DFT results

| Formula | Symmetry | System | Theory | Result |
|---|---|---|---|---|
| Ca3Au2Bi2 | Cmmm | - | r2SCAN+rVV10 | ρ 8.37 g/cm3; signed distance to the hull of all other phases (positive above) 32 meV per atom; cohesive energy 3.61 eV/atom; DOS(EF) 0.30 per eV per atom |
| LuInO3 | P6_3cm, #185 | - | HSE06 | computed Eg^dir 3.55 eV; computed Eg (with SOC) 3.33 eV |
| Y4PbS2 | Cmcm | - | r²SCAN | shear modulus 26 GPa; Young's modulus E 70 GPa |
| Ruddlesden-Popper Ba2ZrO4 | I4/mmm | - | PBEsol | magnetization M 0.0 Bohr magnetons per atom |
| LaScSi3 | Cmcm | - | r2SCAN+rVV10 | magnetization M 0.0 Bohr magnetons per atom |
| Ta2Al4C5 | R-3m, #166 | - | r2SCAN, for its lowest face | γs 1.14 J/m^2; work function 3.67 eV |
| ScIn15Te8Se16 | Cm | - | HSEsol | computed Eg (with SOC) 2.06 eV; ρ 4.94 g/cm3; signed distance to the hull of all other phases (positive above) 32 meV per atom |
| Sc3TiO6 | Ia-3, #206 | - | r2SCAN+rVV10 | computed Eg^dir 0.99 eV |
| Ti2FeIrSb2 | R3m, #160 | - | r²SCAN | V/N 19 A^3/atom |
| HgCd2SeS2(110) | Cmc2_1, #36 | - | r2SCAN+rVV10 | ionization potential 6.1 eV |
| ScIrSb | Pnma, #62 | - | r²SCAN | formation energy from the elements -0.9 eV/atom |
| RbBa23Sr8O32 | P4/mmm, #123 | - | r²SCAN | ρ 5.69 g/cm3; signed distance to the hull of all other phases (positive above) 46 meV per atom; cohesive energy 5.10 eV/atom; DOS(EF) 0.24 per eV per atom |
| MgAgAl(101) | Amm2, #38 | - | r²SCAN | E_surf 1.0 J/m^2 |
| Ag15PbCdIn15Se16S16 | C2, #5 | spin polarization neglected | HSEsol | formation energy from the elements -0.5 eV/atom |
| scheelite-type SmAsO4 | - | - | r²SCAN | formation energy from the elements -2.6 eV/atom |
| Zn8Ge8MoTe7O48 | P312, #149 | - | r2SCANh | computed E_gap 3.9 eV |
| Ta4MoC4(310) | I4/m, #87 | - | r²SCAN | E_vac − EF 3.7 eV |
| MnCo5Al4 | P4/mmm, #123 | - | r²SCAN | ρ 6.67 g/cm3; signed distance to the hull of all other phases (positive above) 16 meV per atom; cohesive energy 4.57 eV/atom; DOS(EF) 0.26 per eV per atom |
| CaLaCu4 | Imm2, #44 | - | r²SCAN | ρ 6.28 g/cm3; signed distance to the hull of all other phases (positive above) 16 meV per atom; cohesive energy 3.74 eV/atom; DOS(EF) 0.54 per eV per atom |
| Ba2Pd9Sb3 | C2/c, #15 | - | r²SCAN | formation energy from the elements -0.6 eV/atom |
| RbDy2Ag3Te5 | Cmcm, #63 | - | r²SCAN | bulk modulus B0 35 GPa |
| tsumoite (BiTe) | - | - | LDA | bulk modulus B0 44 GPa |
| BaIn2Al2 | I4/mmm | - | r2SCAN+rVV10 | magnetization M 0.0 Bohr magnetons per atom |
| Zr2Ge3 | Fmmm, #69 | - | r²SCAN | ρ 7.12 g/cm3; signed distance to the hull of all other phases (positive above) 67 meV per atom; cohesive energy 5.26 eV/atom; DOS(EF) 0.20 per eV per atom |